Simulation summary

PET-OMat-S (machine-learned potential) run on HfVW₂Si₄ (space group Pmm2) finished: incompressibility = 176 GPa